Formula, Case, Theory, Remark, Computed band gap [eV]
rutile-structured TiO₂ with 2 aluminum substituted for titanium and 1 missing oxygen atom per 8 formula units, "stress-free Cm structure, most stable atomic arrangement found", HSE06 on r²SCAN+rVV10 geometries, not checked against measurements; a lower form of the rutile cell exists, 3.80